HISS predicts that an O vacancy with added H near the interface of monoclinic HfO2(001) on amorphous SiO2 (0.6 Å into the amorphous SiO2 from interface 1) (remark: one site in one model; a metastable level in HSE06; its rebonding leaves an atom further out short of a bond; the same calculation in HSE06 missed its lab check) has a transition level above valence band of monoclinic HfO2 (0/-1) of 5.25 eV.